Calculated properties

Na$_{6}$MgCl$_{8}$ Suzuki phase, temperature: 300, mass of: Mg, mass: 112.4 by Boltzmann equation in the hybrid HSE06, with Mg's mass set to 112.4 -> average κ$_{L}$ at 300 K (HSE06 BTE, one element's mass modified) 1.15 W/m·K, lattice thermal conductivity along the most conductive direction at 300 K from the Boltzmann transport equation (HSE06, atomic mass of one element changed) 1.15 W/m·K, smallest eigenvalue of κ$_{lat}$ (HSE06, phonon BTE, T = 300 K, one element's mass altered) 1.15 W/m·K, κ$_{L}$,max/κ$_{L}$,min at 300 K (HSE06 phonon BTE, mass of one element altered) 1.00, isotopically pure κ$_{lat}$ at 300 K (orientational average, phonon BTE, HSE06, mass substitution on one element) 1.15 W/m·K, average phonon linewidth-to-frequency ratio at 300 K from the HSE06 Boltzmann transport equation with the mass of one element altered 5.67 %
Mg$_{4}$CdSe$_{5}$ (space group R3m), temperature: 300, mass of: Cd, mass: 24.3 by Boltzmann equation in the hybrid HSE06, with Cd's mass set to 24.3 -> average κ$_{L}$ at 300 K (HSE06 BTE, one element's mass modified) 16.63 W/m·K, lattice thermal conductivity along the most conductive direction at 300 K from the Boltzmann transport equation (HSE06, atomic mass of one element changed) 18.03 W/m·K, smallest eigenvalue of κ$_{lat}$ (HSE06, phonon BTE, T = 300 K, one element's mass altered) 13.82 W/m·K, κ$_{L}$,max/κ$_{L}$,min at 300 K (HSE06 phonon BTE, mass of one element altered) 1.30, isotopically pure κ$_{lat}$ at 300 K (orientational average, phonon BTE, HSE06, mass substitution on one element) 17.73 W/m·K, average phonon linewidth-to-frequency ratio at 300 K from the HSE06 Boltzmann transport equation with the mass of one element altered 0.89 %
Y6TeO12 (space group R-3), temperature: 300, mass of: Te, mass: 96.0 by Boltzmann equation in the hybrid HSE06, with Te's mass set to 96 -> average κ$_{L}$ at 300 K (HSE06 BTE, one element's mass modified) 5.74 W/m·K, lattice thermal conductivity along the most conductive direction at 300 K from the Boltzmann transport equation (HSE06, atomic mass of one element changed) 6.68 W/m·K, smallest eigenvalue of κ$_{lat}$ (HSE06, phonon BTE, T = 300 K, one element's mass altered) 5.27 W/m·K, κ$_{L}$,max/κ$_{L}$,min at 300 K (HSE06 phonon BTE, mass of one element altered) 1.27, isotopically pure κ$_{lat}$ at 300 K (orientational average, phonon BTE, HSE06, mass substitution on one element) 5.74 W/m·K, average phonon linewidth-to-frequency ratio at 300 K from the HSE06 Boltzmann transport equation with the mass of one element altered 1.75 %